Simulation summary

formula & case & method & remark & ΔG‡(TS1) vs. separated reactants (Si–O formation + H transfer, 25 °C) [kJ mol⁻¹] & relative Gibbs energy of intermediate 1 (adduct, 25 °C, separated reactants = 0) [kJ mol⁻¹] & free energy of intermediate 2, with the bond cleaved and a new group on the centre, relative to the isolated reactants at 25 °C [kJ mol⁻¹] & relative free energy of the product complex (PC) at 25 °C, with the sum of the isolated reactants set to zero [kJ mol⁻¹] \\
\hline
the aqueous cleavage of the Si-Si bond of SiF-Si at a corner of a ten-atom cage cut from silicon and capped with H, as on a (111) face (a cluster model of silicon) by acid hydrolysis with H3O⁺ & 3 further explicit waters, etchant at 1 mol/L, associative path & r2SCAN-D4/SMD//B3LYP-D4 & this method missed its lab check; probably too high, as the hydronium must stay beside the bond & 114.9 & 112.6 & 156.5 & -25.3 \\